Simulation summary

## a-InGaZnO4 at a low density of 5.24 g/cm³, Zn atom (bonded to 4 O; 3.07 Å from the defect) at an O vacancy (charge 0; the missing O was bonded to 2 Ga and 1 Zn; nearest metals Ga at 1.5 Å, Ga at 1.6 Å, Zn at 1.9 Å, Zn at 3.1 Å and Ga at 3.7 Å)
LAK on r2SCAN geometries results
remark: such values missed their lab check; a learned potential made the glass
⁶⁷Zn NQCC (C_Q): 29.5 MHz